Crystal & Symmetry & Method & Remark & Energy relative to the Pmn21 order [meV/atom] \\
\hline
orthorhombic TaLi$_3$O$_4$ & Pmma & SCAN+rVV10 & - & 141.6 \\
monoclinic SnSSe & Pm & MS0 & doubtful: it includes the strain energy of another functional's geometry & 4.132 \\